formula & symmetry & method & electron m* at 13° relative to [10−1] [m_0] & electron m* at 19° relative to [1−11] [m_0] & electron m* at 13° relative to [110] [m_0] \\
\hline
C16H14CuIN2S3 & P-1 & r2SCAN+rVV10 & 3.2 & 4.4 & 11 \\